When orthorhombic HgZn2SeTe2 (Imm2, No. 44) is calculated with PET-OMAD-S+D3(BJ) (machine-learned potential), the formation energy is -0.28 eV per atom. When tetragonal Ba2ZnTe2F2 (P-4m2, No. 115) is calculated with r2SCAN, the formation energy is -2.56 eV per atom. When BaMgAu (P-6m2) is calculated with PET-OMAD-S (machine-learned potential), the formation energy is -0.45 eV per atom. We ran PBEsol on tetragonal MgCdGe2P4 (I-4, No. 82) and found that its formation energy is -0.20 eV per atom. When monoclinic Ga2BNP2 (Cm, No. 8) is calculated with RPA@r2SCAN, the formation energy is -0.39 eV per atom. When Nb4InZnC2 (P-6m2) is calculated with r2SCAN, the formation energy is -0.51 eV per atom. When monoclinic AuPS2 (Cm, No. 8) is calculated with rSCAN (remark: doubtful: it includes the strain energy of another functional's geometry), the formation energy is -0.15 eV per atom. When orthorhombic tantalum molybdenum nitride TaMoN2 (Cmc2_1, No. 36) is calculated with MS0, the formation energy is -0.68 eV per atom.